Q: What does LAK on r²SCAN geometries give for an O atom (bonded to 1 Ga and 2 Zn; to 1 In, 1 Ga and 2 Zn without the defect; 3.07 Å from the defect) at an O vacancy holding one H (charge +1; as H on metal; the missing O was bonded to 1 In, 1 Ga and 2 Zn; nearest metals Zn at 1.9 Å, Zn at 2.0 Å, Ga at 2.4 Å, In at 2.4 Å and Zn at 2.9 Å) in amorphous indium gallium zinc oxide with an atomic ratio of In:Ga:Zn = 1:3:6 (remark: such values missed their lab check; a learned potential made the glass)?
A: The ¹⁷O quadrupolar coupling constant C_Q is 4.67 MHz.

Task: estimate the r2SCAN result for an O atom (bonded to 2 In and 2 Ga at 1.94 to 2.37 Å) in amorphous In-Ga-Zn oxide (In:Ga:Zn = 2:3:1) (defect-free, quenched sample 8) (remark: such values missed their lab check; a learned potential made the glass).
Answer: ¹⁷O quadrupolar coupling constant C_Q 1.76 MHz and EFG asymmetry parameter η 0.58

Task: estimate the LAK on r²SCAN geometries result for an O atom (bonded to 1 Ga and 3 Zn; 2.50 Å from the defect) at an O vacancy with one H 2.2 Å away (charge -1; as H on metal; the missing O was bonded to 2 Ga and 1 Zn; the metals nearest to the vacant site are Ga at 1.6 Å, Zn at 1.7 Å, Ga at 2.7 Å, Zn at 3.1 Å and Zn at 3.2 Å) in amorphous In-Ga-Zn oxide (In:Ga:Zn = 1:1:2) (remark: such values missed their lab check; a learned potential made the glass; metals trap two of the electrons, and in HSE06 such forms are almost never as stable as charge +1; includes a lasting rearrangement of the glass).
Answer: ¹⁷O quadrupolar coupling constant C_Q -1.99 MHz

Q: What does HSE06 on r²SCAN geometries give for an O atom (bonded to 3 In and 1 Zn at 2.04 to 2.21 Å) in amorphous In-Ga-Zn oxide (In:Ga:Zn = 5:1:3) (defect-free, quenched sample 5) (remark: such values missed their lab check; a learned potential made the glass)?
A: The ¹⁷O quadrupolar coupling constant C_Q is 2.26 MHz.

Task: estimate the r2SCAN result for an O atom (bonded to 4 In; 2.46 Å from the defect) at an O vacancy holding one H (charge +1; as H on metal; the missing O was bonded to 3 In and 1 Zn; nearest metals In at 2.2 Å, In at 2.3 Å, Zn at 2.7 Å, In at 2.7 Å and Zn at 3.6 Å) in amorphous indium gallium zinc oxide with an atomic ratio of In:Ga:Zn = 10:1:1 (remark: such values missed their lab check; a learned potential made the glass; the sign means little, as η is near 1).
Answer: ¹⁷O quadrupolar coupling constant C_Q -2.88 MHz and EFG asymmetry parameter η 0.97

Task: estimate the LAK on r²SCAN geometries result for an O atom (bonded to 2 In and 2 Ga; 2.63 Å from the defect) at an O vacancy (charge +2; the missing O was bonded to 2 In and 1 Ga; nearest metals Ga at 2.0 Å, In at 2.0 Å, In at 2.5 Å, In at 3.4 Å and In at 3.4 Å) in amorphous In-Ga mixed oxide with a molar In-to-Ga ratio of 2:1 (remark: such values missed their lab check; a learned potential made the glass).
Answer: ¹⁷O quadrupolar coupling constant C_Q 1.65 MHz

Q: What does r2SCAN give for an O atom (bonded to 1 In and 3 Zn; 2.89 Å from the defect) at an O vacancy holding two H (charge +2; as one H on metal and a hydroxyl; the missing O was bonded to 2 In and 1 Zn; nearest metals Zn at 1.8 Å, In at 2.2 Å, In at 2.5 Å, In at 3.4 Å and In at 3.4 Å) in amorphous In-Zn mixed oxide with a molar In-to-Zn ratio of 5:1 (remark: such values missed their lab check; a learned potential made the glass; the sign means little, as η is near 1)?
A: The ¹⁷O quadrupolar coupling constant C_Q is -2.48 MHz and the EFG asymmetry parameter η is 0.90.

Task: estimate the r2SCAN result for an O atom (bonded to 3 In and 1 Zn; 3.96 Å from the defect) at an O vacancy (charge +2; the missing O was bonded to 4 In; nearest metals In at 1.7 Å, In at 2.5 Å, In at 2.7 Å, In at 2.7 Å and Zn at 3.5 Å) in amorphous In-Zn mixed oxide with a molar In-to-Zn ratio of 1:1 (remark: such values missed their lab check; a learned potential made the glass; the structure isn't a minimum in HSE06).
Answer: ¹⁷O quadrupolar coupling constant C_Q -2.81 MHz and EFG asymmetry parameter η 0.70

Q: What does LAK on r²SCAN geometries give for an O atom (bonded to 1 In and 3 Zn; 3.81 Å from the defect) at interstitial H (charge -1; as H on metal; nearest metals Zn at 1.6 Å, Zn at 1.6 Å, Zn at 2.6 Å, Zn at 2.7 Å and Zn at 2.9 Å) in amorphous In-Zn mixed oxide with a molar In-to-Zn ratio of 1:5 (remark: such values missed their lab check; a learned potential made the glass; the structure isn't a minimum in HSE06; usually not the lowest form at this charge; includes a lasting rearrangement of the glass)?
A: The ¹⁷O quadrupolar coupling constant C_Q is -1.54 MHz.

Q: What does LAK on r²SCAN geometries give for an O atom (bonded to 2 In and 1 Ga; 3.53 Å from the defect) at interstitial H (charge -1; as a hydroxyl; nearest metals In at 2.5 Å, In at 2.5 Å, In at 2.6 Å, In at 2.8 Å and Ga at 3.0 Å) in amorphous In-Ga mixed oxide with a molar In-to-Ga ratio of 1:1 (remark: such values missed their lab check; a learned potential made the glass; metals trap two of the electrons, and in HSE06 such forms are almost never as stable as charge +1; includes a lasting rearrangement of the glass)?
A: The ¹⁷O quadrupolar coupling constant C_Q is 5.34 MHz.

Task: estimate the HSE06 on r²SCAN geometries result for an O atom (bonded to 3 Ga; 2.81 Å from the defect) at an O vacancy with one H 2.8 Å away (charge -1; as H on metal; the missing O was bonded to 3 Ga; the metals nearest to the vacant site are Ga at 1.5 Å, Ga at 1.7 Å, Ga at 2.2 Å, Ga at 3.2 Å and Ga at 3.3 Å) in amorphous In-Ga mixed oxide with a molar In-to-Ga ratio of 1:5 (remark: such values missed their lab check; a learned potential made the glass; metals trap two of the electrons, and in HSE06 such forms are almost never as stable as charge +1).
Answer: ¹⁷O quadrupolar coupling constant C_Q -3.28 MHz

Task: estimate the LAK on r²SCAN geometries result for an O atom (bonded to 5 Zn; to 4 Zn without the defect; 2.49 Å from the defect) at interstitial H (charge -1; as H on metal; nearest metals Zn at 1.6 Å, Zn at 1.7 Å, Zn at 2.0 Å, Zn at 2.7 Å and Zn at 3.4 Å) in amorphous Ga-Zn mixed oxide with a molar Ga-to-Zn ratio of 1:2 (remark: such values missed their lab check; a learned potential made the glass; usually not the lowest form at this charge; the sign means little, as η is near 1).
Answer: ¹⁷O quadrupolar coupling constant C_Q 1.20 MHz

Q: What does r2SCAN give for an O atom (bonded to 4 In; 2.77 Å from the defect) at interstitial H (charge -1; as H on metal; nearest metals In at 1.7 Å, In at 2.2 Å, In at 2.6 Å, In at 2.8 Å and In at 2.9 Å) in amorphous In2O3 (remark: such values missed their lab check; a learned potential made the glass; usually not the lowest form at this charge)?
A: The ¹⁷O quadrupolar coupling constant C_Q is -1.75 MHz and the EFG asymmetry parameter η is 0.21.

Q: What does HSE06 on r²SCAN geometries give for an O atom (bonded to 2 Ga and 1 Zn; 3.53 Å from the defect) at an O vacancy holding one H (charge -1; as H on metal; the missing O was bonded to 2 In and 2 Zn; nearest metals Zn at 1.8 Å, Zn at 1.9 Å, In at 2.4 Å, In at 3.1 Å and Zn at 3.5 Å) in amorphous indium gallium zinc oxide with an atomic ratio of In:Ga:Zn = 2:1:3 (remark: such values missed their lab check; a learned potential made the glass; the structure isn't a minimum in HSE06; it may ionize in a larger cell; metals trap two of the electrons, and in HSE06 such forms are almost never as stable as charge +1)?
A: The ¹⁷O quadrupolar coupling constant C_Q is -4.17 MHz.

Task: estimate the HSE06 on r²SCAN geometries result for an O atom (bonded to 1 In, 1 Ga and 1 Zn; 3.22 Å from the defect) at an O vacancy holding one H (charge +1; as H on metal; the missing O was bonded to 1 In, 1 Ga and 1 Zn; nearest metals Ga at 1.9 Å, In at 2.1 Å, Zn at 2.2 Å, Ga at 3.5 Å and Zn at 3.6 Å) in amorphous indium gallium zinc oxide with an atomic ratio of In:Ga:Zn = 1:4:1 (remark: such values missed their lab check; a learned potential made the glass).
Answer: ¹⁷O quadrupolar coupling constant C_Q 5.30 MHz

Q: What does HSE06 on r²SCAN geometries give for an O atom (bonded to 1 In, 1 Ga and 1 Zn at 1.91 to 2.09 Å) in amorphous indium gallium zinc oxide with an atomic ratio of In:Ga:Zn = 3:2:1 (defect-free, quenched sample 5) (remark: such values missed their lab check; a learned potential made the glass)?
A: The ¹⁷O quadrupolar coupling constant C_Q is 3.73 MHz.

Q: What does r2SCAN give for an O atom (bonded to 2 In and 1 Ga; 2.99 Å from the defect) at an O vacancy with one H 3.2 Å away (charge -1; as H on metal; the missing O was bonded to 1 In, 1 Ga and 1 Zn; the metals nearest to the vacant site are In at 1.7 Å, In at 2.0 Å, In at 2.3 Å, Zn at 2.3 Å and Zn at 3.7 Å) in amorphous indium gallium zinc oxide with an atomic ratio of In:Ga:Zn = 5:1:6 (remark: such values missed their lab check; a learned potential made the glass; the structure isn't a minimum in HSE06; metals trap two of the electrons, and in HSE06 such forms are almost never as stable as charge +1)?
A: The ¹⁷O quadrupolar coupling constant C_Q is -4.33 MHz and the EFG asymmetry parameter η is 0.78.

Task: estimate the r2SCAN result for an O atom (bonded to 2 In and 2 Ga; 3.61 Å from the defect) at an O vacancy with one H 4.0 Å away (charge +1; as H on metal; the missing O was bonded to 1 In and 2 Zn; the metals nearest to the vacant site are Zn at 1.8 Å, In at 2.2 Å, Zn at 2.3 Å, In at 2.8 Å and Ga at 3.1 Å) in amorphous InGaZnO$_{4}$ cooled from the melt at 270 K/ps (remark: such values missed their lab check; a learned potential made the glass; includes a lasting rearrangement of the glass).
Answer: ¹⁷O quadrupolar coupling constant C_Q 1.74 MHz and EFG asymmetry parameter η 0.68

Q: What does HSE06 on r²SCAN geometries give for an O atom (bonded to 3 In; 3.45 Å from the defect) at interstitial H (charge -1; as H on metal; nearest metals Zn at 1.6 Å, In at 1.9 Å, Ga at 2.8 Å, In at 2.9 Å and Ga at 3.0 Å) in amorphous indium gallium zinc oxide with an atomic ratio of In:Ga:Zn = 4:1:1 (remark: such values missed their lab check; a learned potential made the glass; usually not the lowest form at this charge; includes a lasting rearrangement of the glass)?
A: The ¹⁷O quadrupolar coupling constant C_Q is 6.19 MHz.

Q: What does LAK on r²SCAN geometries give for an O atom (bonded to 3 In and 1 Zn; 3.49 Å from the defect) at interstitial H (charge +1; as a hydroxyl; nearest metals In at 2.6 Å, Zn at 2.7 Å, In at 2.8 Å, Zn at 2.9 Å and In at 3.0 Å) in amorphous In-Ga-Zn oxide (In:Ga:Zn = 1:2:1) (remark: such values missed their lab check; a learned potential made the glass)?
A: The ¹⁷O quadrupolar coupling constant C_Q is 3.67 MHz.

Q: What does HSE06 on r²SCAN geometries give for an O atom (bonded to 3 In and 1 Zn; 3.17 Å from the defect) at an O vacancy holding two H (charge 0; as two H on metals; the missing O was bonded to 4 In; nearest metals In at 2.1 Å, In at 2.3 Å, In at 2.4 Å, In at 2.8 Å and Zn at 3.7 Å) in amorphous In-Zn mixed oxide with a molar In-to-Zn ratio of 2:1 (remark: such values missed their lab check; a learned potential made the glass)?
A: The ¹⁷O quadrupolar coupling constant C_Q is -2.12 MHz.

Task: estimate the r2SCAN result for an O atom (bonded to 3 In; to 2 In and 2 Zn without the defect; 1.76 Å from the defect) at an O vacancy with two H 4.3 Å away (charge 0; as two H on metals; the missing O was bonded to 4 In; the metals nearest to the vacant site are In at 2.2 Å, In at 2.7 Å, In at 2.7 Å, In at 2.9 Å and Zn at 3.0 Å) in amorphous In-Zn mixed oxide with a molar In-to-Zn ratio of 1:2 (remark: such values missed their lab check; a learned potential made the glass; includes a lasting rearrangement of the glass).
Answer: ¹⁷O quadrupolar coupling constant C_Q 4.43 MHz and EFG asymmetry parameter η 0.74

Q: What does HSE06 on r²SCAN geometries give for an O atom (bonded to 1 Ga and 2 Zn at 1.81 to 1.94 Å) in amorphous indium gallium zinc oxide with an atomic ratio of In:Ga:Zn = 3:1:1 (defect-free, quenched sample 5) (remark: such values missed their lab check; a learned potential made the glass)?
A: The ¹⁷O quadrupolar coupling constant C_Q is 4.98 MHz.

Task: estimate the r2SCAN result for an O atom (bonded to 3 Ga at 1.89 to 1.92 Å) (the higher in coupling of 2 such) in amorphous-phase Ga$_{2}$O$_{3}$ (defect-free, quenched sample 8) (remark: such values missed their lab check; a learned potential made the glass).
Answer: ¹⁷O quadrupolar coupling constant C_Q 6.12 MHz and EFG asymmetry parameter η 0.10

Task: estimate the HSE06 on r²SCAN geometries result for an O atom (bonded to 3 In and 1 Ga; 2.80 Å from the defect) at an O vacancy (charge +2; the missing O was bonded to 2 In and 2 Ga; nearest metals In at 2.0 Å, Ga at 2.3 Å, Ga at 2.4 Å, In at 2.5 Å and In at 3.5 Å) in amorphous In-Ga oxide (In:Ga = 1:2) (remark: such values missed their lab check; a learned potential made the glass).
Answer: ¹⁷O quadrupolar coupling constant C_Q 2.26 MHz

Task: estimate the r2SCAN result for an O atom (bonded to 2 In and 1 Ga; 3.57 Å from the defect) at an O vacancy (charge +2; the missing O was bonded to 1 In, 1 Ga and 1 Zn; nearest metals Zn at 2.7 Å, Zn at 2.7 Å, Ga at 2.8 Å, In at 3.1 Å and Ga at 3.6 Å) in amorphous indium gallium zinc oxide with an atomic ratio of In:Ga:Zn = 2:1:2 (remark: such values missed their lab check; a learned potential made the glass; includes a lasting rearrangement of the glass).
Answer: ¹⁷O quadrupolar coupling constant C_Q 5.70 MHz and EFG asymmetry parameter η 0.21

Q: What does HSE06 on r²SCAN geometries give for an O atom (bonded to 1 Ga and 3 Zn; 3.67 Å from the defect) at interstitial H (charge -1; as a hydroxyl; nearest metals Ga at 2.5 Å, Zn at 2.5 Å, Ga at 2.5 Å, Ga at 2.7 Å and Ga at 2.8 Å) in amorphous Ga-Zn mixed oxide with a molar Ga-to-Zn ratio of 2:1 (remark: such values missed their lab check; a learned potential made the glass; metals trap two of the electrons)?
A: The ¹⁷O quadrupolar coupling constant C_Q is 2.36 MHz.

Task: estimate the HSE06 on r²SCAN geometries result for an O atom (bonded to 2 Ga and 1 Zn; 2.93 Å from the defect) at an O vacancy (charge 0; the missing O was bonded to 2 Ga and 1 Zn; nearest metals Ga at 1.2 Å, Ga at 1.7 Å, Zn at 2.7 Å, Ga at 3.1 Å and Zn at 3.3 Å) in amorphous Ga-Zn mixed oxide with a molar Ga-to-Zn ratio of 1:1 (remark: such values missed their lab check; a learned potential made the glass; the sign means little, as η is near 1).
Answer: ¹⁷O quadrupolar coupling constant C_Q -4.71 MHz

Task: estimate the HSE06 on r²SCAN geometries result for an O atom (bonded to 3 In and 1 Ga; 3.06 Å from the defect) at an O vacancy holding one H (charge -1; as H on metal; the missing O was bonded to 1 In and 2 Zn; nearest metals Zn at 1.8 Å, Zn at 2.0 Å, In at 2.1 Å, In at 3.3 Å and Ga at 3.4 Å) in amorphous indium gallium zinc oxide with an atomic ratio of In:Ga:Zn = 3:1:2 (remark: such values missed their lab check; a learned potential made the glass; it may ionize in a larger cell; metals trap two of the electrons, and in HSE06 such forms are almost never as stable as charge +1).
Answer: ¹⁷O quadrupolar coupling constant C_Q 3.03 MHz

Q: What does LAK on r²SCAN geometries give for an O atom (bonded to 3 In and 1 Ga; to 2 In and 1 Ga without the defect; 3.04 Å from the defect) at an O vacancy with one H 3.4 Å away (charge -1; as H on metal; the missing O was bonded to 3 In and 1 Zn; the metals nearest to the vacant site are Ga at 1.6 Å, In at 1.7 Å, In at 2.4 Å, Zn at 3.0 Å and In at 3.6 Å) in amorphous In-Ga-Zn oxide (In:Ga:Zn = 2:1:1) (remark: such values missed their lab check; a learned potential made the glass; metals trap two of the electrons, and in HSE06 such forms are almost never as stable as charge +1)?
A: The ¹⁷O quadrupolar coupling constant C_Q is 3.79 MHz.

Q: What does r2SCAN give for an O atom (bonded to 2 In and 1 Ga; 3.62 Å from the defect) at interstitial H (charge -1; as H on metal; nearest metals In at 1.7 Å, In at 2.0 Å, In at 3.0 Å, In at 3.3 Å and In at 3.4 Å) in amorphous In-Ga mixed oxide with a molar In-to-Ga ratio of 3:1 (remark: such values missed their lab check; a learned potential made the glass; usually not the lowest form at this charge)?
A: The ¹⁷O quadrupolar coupling constant C_Q is 5.30 MHz and the EFG asymmetry parameter η is 0.45.